formula, space group, functional, result, experiment
rhombohedral NaCuV₂Cl₆, R3, r2SCAN+U, ρ_calc 2.98 g/cm3; decomposition energy ΔEd (compound minus competing phases) 30 meV atom⁻¹, -
O, Aea2, r2SCAN+D4, ρ_calc 1.80 g/cm3; decomposition energy ΔEd (compound minus competing phases) 596 meV atom⁻¹, "O2 (solid, Pm-3n): density = 1.359 g/cm³ (solid at melting point)"
Mg3Sb2, P-3m1, r²SCAN, ρ_calc 4.03 g/cm3; crystal binding energy relative to isolated atoms 2.53 eV/atom, density = 4 g/cm³ (hexagonal)
monoclinic Gd₂OsO₇, Cc, r²SCAN, ρ_calc 6.22 g/cm3; decomposition energy ΔEd (compound minus competing phases) 63 meV atom⁻¹; crystal binding energy relative to isolated atoms 5.92 eV/atom, -
orthorhombic VPtB, Cmcm, r²SCAN, ρ_calc 12.70 g/cm3; crystal binding energy relative to isolated atoms 6.18 eV/atom; Fermi-level density of states 0.578 per eV per atom, -
cubic Au₃In, Pm3̄m, r²SCAN, ρ_calc 15.93 g/cm3; decomposition energy ΔEd (compound minus competing phases) 25 meV atom⁻¹; crystal binding energy relative to isolated atoms 3.28 eV/atom; Fermi-level density of states 0.30 per eV per atom, -
La3Re2O10, C2/m, r²SCAN, ρ_calc 7.87 g/cm3; decomposition energy ΔEd (compound minus competing phases) -24 meV atom⁻¹; crystal binding energy relative to isolated atoms 6.54 eV/atom, -
hexagonal UW₃B₆, P6̄m2, r²SCAN, ρ_calc 13.74 g/cm3; crystal binding energy relative to isolated atoms 6.96 eV/atom; Fermi-level density of states 0.549 per eV per atom, -
orthorhombic Rb₂Au₂Hg, Ibam, GGA-PBE, ρ_calc 6.31 g/cm3; decomposition energy ΔEd (compound minus competing phases) 56 meV atom⁻¹; crystal binding energy relative to isolated atoms 1.80 eV/atom, -
rhombohedral Sr₄Pt₅Ge₃, R3, r²SCAN, ρ_calc 8.66 g/cm3; decomposition energy ΔEd (compound minus competing phases) 108 meV atom⁻¹; crystal binding energy relative to isolated atoms 4.81 eV/atom; Fermi-level density of states 0.50 per eV per atom, -
monoclinic Na₂NiFeO₄, P2/m, r²SCAN, ρ_calc 4.66 g/cm3; decomposition energy ΔEd (compound minus competing phases) 39 meV atom⁻¹; crystal binding energy relative to isolated atoms 4.42 eV/atom; Fermi-level density of states 0.10 per eV per atom, -
rhombohedral MnPtRh₂Se₆, R3̄, r2SCAN+rVV10, ρ_calc 7.67 g/cm3; decomposition energy ΔEd (compound minus competing phases) 34 meV atom⁻¹; crystal binding energy relative to isolated atoms 4.29 eV/atom, -
monoclinic Fe₂AsSe₃, Pm, r²SCAN, ρ_calc 7.12 g/cm3; crystal binding energy relative to isolated atoms 3.55 eV/atom; Fermi-level density of states 0.06 per eV per atom, -
tetragonal YOBr, P4/nmm, vdW-DF3-opt2, ρ_calc 5.15 g/cm3; decomposition energy ΔEd (compound minus competing phases) -100 meV atom⁻¹, -
chalcopyrite NaPN₂, I4̄2d, r²SCAN, ρ_calc 3.17 g/cm3; decomposition energy ΔEd (compound minus competing phases) -211 meV atom⁻¹; crystal binding energy relative to isolated atoms 4.31 eV/atom, -
cubic MnPd₃N, Pm3̄m, GGA-PBE, ρ_calc 9.07 g/cm3; decomposition energy ΔEd (compound minus competing phases) 367 meV atom⁻¹; crystal binding energy relative to isolated atoms 3.87 eV/atom; Fermi-level density of states 0.67 per eV per atom, -